Calculated properties

## monoclinic niobium cadmium iodide NbCdI4 (C2/m, no. 12), +1.5% shear deformation between [001] and [010]
DFT-LDA results
density of states within about 0.2 eV of the Fermi level: 0.671 states/eV per atom
energy relative to the unstrained cell: 0.454 meV/atom
shear stress: 0.314 GPa

## tetragonal V-Nb-Ga compound V2NbGa2 (P4/mbm, no. 127), -2.4% uniaxial strain parallel to [110]
r²SCAN results
density of states within about 0.2 eV of the Fermi level: 0.469 states/eV per atom
energy relative to the unstrained cell: 6.911 meV/atom
uniaxial stress, positive in tension: -6.201 GPa

## tetragonal cerium manganese copper germanide CeMnCuGe2 (I-4m2, no. 119)
DFT-LDA results
remark: doubtful: the average over energy may be far from the value at the Fermi level itself, and can even change the other way
density of states within about 0.2 eV of the Fermi level: 2.001 states/eV per atom
spin polarisation near the Fermi level: 30.50 %

## Al3O (P6322), on the lattice of Sc3O
WC results
density of states within about 0.2 eV of the Fermi level: 0.371 states/eV per atom

## LaVMnP2 (I-4m2), on the lattice of SrVMnP2
rVV10 results
remark: doubtful
density of states within about 0.2 eV of the Fermi level: 0.754 states/eV per atom
spin polarisation near the Fermi level: 21.07 %
largest spin moment on one atom: 2.284 μB
magnetocrystalline anisotropy (positive for an easy axis): 0.056 meV/atom
magnetocrystalline anisotropy per volume (positive for an easy axis): 0.489 MJ/m³
orbital moment of the most magnetic element: 0.030 μB

## tetragonal Ti-Mo compound Ti3Mo4 (I4/mmm, no. 139)
optB88-vdW results
density of states within about 0.2 eV of the Fermi level: 1.095 states/eV per atom

## monoclinic TaMo2S3Se3 (Cm, no. 8)
r2SCAN+D3(BJ) results
density of states within about 0.2 eV of the Fermi level: 0.340 states/eV per atom

## hexagonal ytterbium gold boride YbAu3B2 (P6/mmm, no. 191)
r²SCAN results
remark: doubtful: two programs disagree under PBEsol
density of states within about 0.2 eV of the Fermi level: 0.395 states/eV per atom

## Ti2ZnN MAX phase
vdW-DF-cx results
density of states within about 0.2 eV of the Fermi level: 0.552 states/eV per atom

## Ag2Pb3 (P63/mmc)
DFT-LDA results
density of states within about 0.2 eV of the Fermi level: 0.464 states/eV per atom

## orthorhombic vanadium lead carbide V3PbC (Cmcm, no. 63)
r²SCAN results
density of states within about 0.2 eV of the Fermi level: 0.635 states/eV per atom

## Cr2B3 (Cmcm), +3.6% shear strain between [100] and [001]
GGA-PBEsol results
density of states within about 0.2 eV of the Fermi level: 0.630 states/eV per atom
energy relative to the unstrained cell: 7.420 meV/atom
shear stress: 8.651 GPa

## tetragonal lanthanum cobalt germanide LaCoGe3 (I4mm, no. 107)
r²SCAN results
density of states within about 0.2 eV of the Fermi level: 0.355 states/eV per atom

## rhombohedral Rh-Ni-Al compound Rh2NiAl4 (R-3m, no. 166)
HSE results
density of states within about 0.2 eV of the Fermi level: 0.205 states/eV per atom

## ε-Cu3Sn (Pmmn)
PBEsol+D3(BJ) results
density of states within about 0.2 eV of the Fermi level: 0.270 states/eV per atom

## tetragonal Pt-Cd compound PtCd3 (I4/mmm, no. 139)
OFR2 results
density of states within about 0.2 eV of the Fermi level: 0.293 states/eV per atom
mean Fermi velocity: 10.12 10⁵ m/s